Calculated properties

r²SCAN, from the Fermi surface predicts that Co2FeAl in Fm-3m has an average plasma frequency of 5.74 eV.
HSE06 predicts that orthorhombic Cd(IO₃)F in #19 has a static dielectric constant κ of 9.5.
r²SCAN predicts that half-Heusler LiAlSi has a ΔHf of -0.25 eV per atom.
r²SCAN gives orthorhombic chromium nitride Cr₃N in #20 an elongation of the crystal's equilibrium form of 1.01, a Wulff shape flatness of 1.04, an average surface energy of the equilibrium crystal shape of 2.01 J/m2, an E_form (5 nm NP) of -0.089 eV per atom, a Wulff shape sphericity Ψ of 0.95 and a {0001} Wulff area fraction of 6.2 %.